DFT results

1. tetragonal HfSiO4 (hafnium(IV) silicate) [I41/amd], Si-Y pair (SiHf–YHf), charge 0, spin 1/2, about Cs symmetry, nucleus: O with 1 Si at 1.61 Å and 2 Hf at 2.12 to 2.27 Å, 2.7 Å from the atom with the most spin, mean of 2 alike: r²SCAN on HSE06 geometries (remark: a lower, rearranged state exists; the sign means little, as η is near 1) ¹⁷O quadrupolar coupling constant CQ 2.36 MHz
2. a-GaZnO (Ga:Zn = 1:5), Zn atom (neighbours O at 1.89, 1.96 and 2.09 Å; H at 1.69 Å; nearest metal Zn at 2.71 Å; 1.69 Å from the defect) at an O vacancy holding one H (charge 0; as H on metal; the missing O was bonded to 1 Ga and 2 Zn; nearest metals Ga at 1.8 Å, Zn at 1.9 Å, Zn at 1.9 Å, Zn at 3.2 Å and Zn at 3.3 Å): r²SCAN (remark: not checked against measurements; a learned potential made the glass; it may ionize in a larger cell; the isotropic part lacks core polarization; this form is never the stable one in HSE06) Fermi contact term a_iso for ⁶⁷Zn 8.5 MHz, principal ⁶⁷Zn HFCC (smallest in magnitude) 5.2 MHz, principal ⁶⁷Zn hyperfine coupling constant of intermediate magnitude 7.6 MHz, ⁶⁷Zn hyperfine tensor eigenvalue of greatest magnitude 12.6 MHz
3. α-cristobalite SiO2(101) surface with 4.9 single silanol groups per nm², band of the scissor of NH2 bonded to N (one mode per cell) at the reacting site after the step O-MoCl4* + N2H4 → O-MoCl3(NHNH2)* + HCl (earlier: MoCl5 binds at O-H and loses Cl as HCl), 1.6 nm² cell: rev-vdW-DF2 (remark: not checked against measurements; the product may have lower forms) per-cell infrared absorption intensity for light polarized normal to the surface 6.6 km/mol
4. GaAlSb2 [P-4m2], C on Ga's site, an ordered alloy: r²SCAN+rVV10 no. of unpaired e⁻ (charge +1) 0.0, no. of unpaired e⁻ (charge 0) 1, no. of unpaired e⁻ (charge -1) 0.0, local magnetic moment on the C atom in charge state 0, within its PAW sphere 0.12 μB
5. antiferrodistortive strontium titanium trioxide, Pt atom occupying a Ti lattice site (PtTi), charge 0, atom: O with 1 Ti at 1.94 Å, 1 Pt at 1.99 Å and 4 Sr at 2.66 to 2.89 Å, 2.0 Å from the defect: PBEsol ΔSCF on r²SCAN geometries (remark: such values missed their lab check) ΔEB(O 1s) relative to the same site in the perfect lattice 0.58 eV, O 1s core-level binding energy shift relative to the average over O sites in the perfect crystal 0.58 eV
6. Se-doped BAs (F-43m, 3.12% of As sites substituted, 1.1×10²¹ cm⁻³), periodic array of neutral dopants, at the undoped r2SCAN lattice, no spin-orbit coupling: r²SCAN (remark: the same calculation in HSE06 missed its lab check) calculated change in Eg on adding as many electrons to the undoped host in jellium -0.010 eV, electron optical effective mass (undoped host, same electron concentration, jellium background) 0.372 m_0, bare plasma frequency ωp of the dopant-free host with equally many electrons in jellium 2.06 eV
7. beta-carborundum, Pt atom occupying a Si lattice site (PtSi), 3C polytype, charge 0, spin 1, about Cs symmetry, nucleus: C with 4 Si at 1.88 to 1.89 Å, 4.76 Å from the atom with the most spin, mean of 4 alike, the lower in isotropic coupling's size of 2 such: DD-PBE0 on HSE06 geometries (remark: the ground state is unsure) isotropic ¹³C hyperfine coupling constant 4.41 MHz, anisotropic ¹³C HFC A_aniso (A∥ = A_iso + 2A_aniso) 0.62 MHz, site spin magnetisation (Voronoi-cell integration) 0.011 electrons
8. subsurface interstitial H under the N-terminated ε-TaN(10-11) surface, the most weakly bound atom of an adsorbed layer of 9.5 H atoms/nm² (8 per cell), with the others left on the surface, most stable site 2.15 to 4.3 Å deep: rev-vdW-DF2 wavenumber ν̃ of the lowest of three localised hydrogen vibrations in a static lattice 1172 cm^-1, vibrational wavenumber of H in the frozen host (intermediate mode of three) 1209 cm^-1, H local vibrational mode (LVM) frequency, highest of three, host frozen 1475 cm^-1
9. amorphous In-Ga-Zn oxide (In:Ga:Zn = 1:4:1), O atom (bonded to 1 Ga and 2 Zn; 3.69 Å from the defect) at an O vacancy holding two H (charge +2; as one H on metal and a hydroxyl; the missing O was bonded to 3 Ga and 1 Zn; nearest metals Ga at 1.8 Å, Ga at 2.0 Å, Ga at 2.4 Å, Zn at 2.7 Å and Ga at 3.5 Å): HSE06 on r²SCAN geometries (remark: such values missed their lab check; a learned potential made the glass) ¹⁷O C_Q 5.56 MHz
10. amorphous Ga2O3 (a-Ga2O3), Ga atom (bonded to 4 O; 2.82 Å from the defect) at interstitial H (charge -1; as H on metal; nearest metals Ga at 1.5 Å, Ga at 2.2 Å, Ga at 2.7 Å, Ga at 2.8 Å and Ga at 2.9 Å): LAK on r²SCAN geometries (remark: such values missed their lab check; a learned potential made the glass; usually not the lowest form at this charge) ⁷¹Ga quadrupole coupling C_Q (eQV_zz/h) -10.9 MHz
11. vapor-phase conversion of MoF6 to Mo(CH3C(O)O)F5 by protonolysis with CH3C(O)OH (byproduct HF): transition-state theory with Eckart tunneling on ωB97M-V//ωB97X-D3(BJ) (remark: this method missed its lab check on rates) log10 k at 100 °C (high-pressure limit, k in cm³ molecule⁻¹ s⁻¹) -19.6, log10 k at 200 °C (high-pressure limit, k in cm³ molecule⁻¹ s⁻¹) -18.5, log10 k at 300 °C (high-pressure limit, k in cm³ molecule⁻¹ s⁻¹) -17.7, log10 k at 400 °C (high-pressure limit, k in cm³ molecule⁻¹ s⁻¹) -17.2
12. a-InZnO (In:Zn = 2:1), Zn atom (bonded to 4 O at 1.92 to 2.09 Å), defect-free, quenched sample 4: r²SCAN with semicore states (remark: such values missed their lab check; a learned potential made the glass) ⁶⁷Zn C_Q 33.3 MHz
13. a-GaZnO (Ga:Zn = 2:1), Zn atom (neighbours O at 1.83, 1.93 and 1.95 Å; nearest metal Zn at 2.93 Å; 2.17 Å from the defect) at an O vacancy (charge +2; the missing O was bonded to 2 Ga and 1 Zn; nearest metals Zn at 2.2 Å, Ga at 2.9 Å, Ga at 3.4 Å, Ga at 3.4 Å and Zn at 3.4 Å): HSE06 on r²SCAN geometries (remark: such values missed their lab check; a learned potential made the glass; includes a lasting rearrangement of the glass) ⁶⁷Zn C_Q 53.6 MHz, η (EFG) 0.33
14. Ge vacancy near the SiO2/Si0.5Ge0.5(001) interface (Si0.5Ge0.5 strained to Si), 6.2 Å into the Si0.5Ge0.5 from interface 2, at a site bonded to 2 Ge + 2 Si, Fermi level at the VBM of Si0.5Ge0.5, against Ge: HISS (remark: one site in one model; a nearby site is lower; a lower state of another sort isn't counted; not checked against measurements) defect formation energy E_f for q = -3 6.59 eV
15. Hf(N(CH3)2)3Cp adsorbed on Si-terminated HfSi(210) (axes b < c < a): RPBE//rev-vdW-DF2 (remark: the same calculation in rev-vdW-DF2 missed its lab check) energy of formation from gaseous Hf(N(CH3)2)3Cp 0.55 eV, formation energy taking Hf(s), CH4(g), NH3(g) and H2(g) as the reference states 11.95 eV
16. Si-O bond-breaking reaction in wet etching of borosilicate glass (modeled as a Si(OH)3-OB(OH)2 cluster) by aqueous H2F3⁻, 3 further explicit waters, etchant at 1 mol/L, associative path: ωB97M-V/C-PCM//B3LYP-D4 (remark: this method missed its lab check) Gibbs energy of activation at 25 °C taken as the largest increase from the reactants or any preceding minimum 40.5 kJ mol⁻¹, log10 of the reaction rate per bond in 1/s from the Eyring equation at 25 °C with 1 M etchant 5.7
17. tetragonal ZrSiO4 (zirconium(IV) silicate) [I41/amd], Rh atom occupying a Zr lattice site (RhZr), with the pure elements as reservoirs: rev-vdW-DF2 with HSE06 band edges (remark: not checked against measurements) formation energy with the Fermi level at midgap 10.77 eV, defect charge state q (EF at midgap) -1 e
18. clean Cu(100), O atom (bonded to C, and to Cu of the surface) of intact adsorbed acetic acid, coverage 0.99 per nm²: PBEsol ΔSCF on r²SCAN+rVV10 geometries (remark: not checked against measurements) O 1s binding energy shift relative to O bonded to C in gas-phase AcOH (work function of the adsorbate-free surface added) -1.27 eV
19. H interstitial in amorphous In-Sn-O (In:Sn = 9:1), 153-atom sample no. 1: HISS + transition-state theory with r²SCAN prefactors (remark: a learned potential made the glass; the activation energy is too high, to judge by measurements on In-Ga-Zn oxides) activation energy of the defect diffusion coefficient, charge +1, 100–400 °C 1.51 eV, log10 of the frequency factor D0 for diffusion in cm²/s, charge +1, 100–400 °C -0.2
20. non-crystalline InGaZnO4, reaction Ga-O + NH3 → Ga-NH2 + H-O of one molecule with one Ga-O bond, at one 1.84 Å bond picked as typical, with the attacked Ga bonded to 4 O, and the leaving O to 2 Ga and 1 Zn at angles of 118° and 122° to the bond: transition-state theory on r²SCAN+rVV10 (remark: not checked against measurements; a learned potential made the glass; other bonds change too; includes the molecule's move from another atom, where it may react more easily; rough, as the saddle's unstable mode wasn't resolved; the attacked bond doesn't fully break; no tunnelling or back reaction) log10 of the frequency factor in s⁻¹ at 25 °C, zero-point term included 14.6, log10 of the frequency factor in s⁻¹ at 400 °C, zero-point term included 13.9, log10 of the frequency factor in s⁻¹ at 900 °C, zero-point term included 13.7
21. quartz-type germanium(IV) oxide, Y atom occupying a Ge lattice site (YGe), charge +2, spin 3/2, about C1 symmetry, nucleus: Y with 7 O at 1.98 to 2.81 Å, part of the defect, 3.3 Å from the atom with the most spin: PBEsol on HSE06 geometries (remark: a lower, rearranged state exists; a state with opposed spins is lower; the ground state is unsure; the isotropic part lacks core polarization) isotropic part of the ⁸⁹Y hyperfine tensor 2.65 MHz, A_dip(⁸⁹Y) (A∥ = A_iso + 2A_dip) -0.11 MHz
22. an As vacancy near the interface of Al2O3 on Ga-terminated GaAs(001), 7.6 Å into the GaAs from interface 1, the upper cation-terminated (001) face of GaAs against Al2O3, at a site bonded to 4 Ga: TASK (remark: one site in one model; shallow levels aren't counted; the defect moves or rebonds away from this site) stable charge state at the VBM of GaAs 1 e, most stable defect charge when the Fermi energy is at the bottom of the GaAs conduction band -3 e
23. reaction of WCl2F3 with HF to form WClF4 and HCl in the gas phase: ωB97X-D3(BJ) interatomic distance R(W-F) of the newly created bond in the first product 1.82 Å, MBO(W–F) for the new bond in the first product 1.09, Hirshfeld atomic charge of tungsten in product 1 0.84 e, length of the newly formed H–Cl bond in the second product 1.28 Å, MBO(H–Cl) for the new bond in the second product 0.99
24. HfZrO4 (hafnium zirconate) [Pc], oxygen–zirconium divacancy (VO–VZr), on the O site with 1 Hf + 2 Zr neighbours at a mean 2.11 Å, net spin 1 μB at charge -1 and 0 μB at charge -2: HISS (remark: one charge is never the lowest (negative U); such values missed their lab check) emission FWHM at 0 K for electron capture in charge state -1 0.59 eV
25. reactant complex of the gas-phase protolysis Al(CH3CH(CH3)O)(CH3)(NH2) + NH3 → Al(CH3CH(CH3)O)(NH2)2 + CH4, singlet: PBE0-D3(BJ)//ωB97X-D3(BJ) (remark: not checked against measurements) enthalpy at 298 K with respect to the infinitely separated reactants -95.5 kJ mol⁻¹
26. wurtzite gallium mononitride [P63mc], Mn-Sc pair (MnGa–ScGa), charge +1, spin 3/2, about Cs symmetry, nucleus: Mn with 4 N at 1.85 to 1.96 Å, part of the defect and with the most spin: HSE (remark: transition-metal guests' couplings missed their lab check; the orbital term is left out, and may be large) ⁵⁵Mn principal hyperfine coupling constant of smallest magnitude -31.1 MHz, intermediate-magnitude principal value of the ⁵⁵Mn hyperfine tensor -102 MHz, A(⁵⁵Mn) principal value of largest magnitude -135 MHz, ⁵⁵Mn A_iso (core-polarisation contribution) -252 MHz
27. surface reaction CH3OH_ads → CH3O_ads + H_ads on Mo(110) with 3.6 × 10¹⁴ cm⁻² of preadsorbed PF3, 1.12 nm² cell: r²SCAN+rVV10//rev-vdW-DF2 (remark: not checked against measurements) ΔEr (each adsorbed species calculated separately) -1.46 eV
28. rutile TiO2 [P42/mnm], Ni on Ti's site, charge 0, atom: O with 1 Ni at 1.89 Å and 2 Ti at 1.93 to 2.00 Å, 1.9 Å from the defect: HSE06 ΔSCF on r²SCAN geometries (remark: such values missed their lab check; metastable, as the same atoms form a lower defect; the ground state's spin is unsure) O 1s core-level binding energy shift from the defect-free crystal 0.03 eV
29. orthorhombic Mo2C (molybdenum hemicarbide) [Pbcn], vacancy-mediated Ge diffusion, on Mo's site, paired with a vacancy of Mo, axes a < c < b: PBEsol on r²SCAN geometries (remark: the same calculation in r2SCAN missed its lab check) Ea for diffusion at constant cv 2.43 eV
30. B-O bond-breaking reaction in wet etching of borosilicate glass (modeled as a BF2-OSi(OH)3 cluster) by aqueous H2F3⁻, 3 further explicit waters, etchant at 1 mol/L, associative path: LC-ωPBE-D3(BJ)/SMD//B3LYP-D4 (remark: this method missed its lab check) Gibbs free energy barrier at 25 °C (largest rise from the reactants or any preceding minimum, including off-path minima) 92.7 kJ mol⁻¹, log10 of the reaction rate per bond in 1/s from the Eyring equation at 25 °C with 1 M etchant -3.4
31. monoclinic zirconium(IV) oxide, N-Y pair (NO–YZr), charge +1, spin 1/2, on the O site with 3 Zr at a mean 2.09 Å, about C1 symmetry, nucleus: Zr with 6 O at 2.07 to 2.28 Å and 1 N at 2.28 Å, 2.28 Å from the atom with the most spin: r²SCAN on HSE06 geometries (remark: the isotropic part lacks core polarization; in a test radical the isotropic part was over 25% off the all-electron value) axial hyperfine parameter b of ⁹¹Zr (defined by A∥ = a + 2b) 0.71 MHz
32. single F-for-O substitution in an amorphous oxide with cation composition In:Ga:Zn = 5:1:3: r²SCAN (remark: a learned potential made the glass; not checked against measurements; the sites that gave a value needn't be typical) standard deviation across sites of the reaction energy ΔE for V_O (q = +2) + ½F2 → filled vacancy (q = +1) at EF = E_CBM 0.40 eV